Benchmark for MgLaAg (P-62m)

Lattice constant a
- calculated, r2SCAN meta-GGA: 7.854 Å
- lab: 7.888 Å (ZrNiAl type)

Lattice constant c
- calculated, r2SCAN meta-GGA: 4.346 Å
- lab: 4.37 Å (ZrNiAl type)
- lab: 4.374 Å (ZrNiAl type)